compound & symmetry & case & theory & ∫(ρ↑ − ρ↓) dV over the atom's Voronoi cell [electrons] \\
\hline
HfZrO4 & Pc & Al on Hf's site next to N on O's site, polar orthorhombic phase, Hf and Zr in alternate (001) planes, charge +1, spin 1/2, on the O site with 2 Hf and 1 Zr at a mean 2.11 Å, about C1 symmetry, nucleus: Hf with 7 O at 2.08 to 2.29 Å, 3.13 Å from the atom with the most spin & r²SCAN on HSE06 geometries & 0.008 \\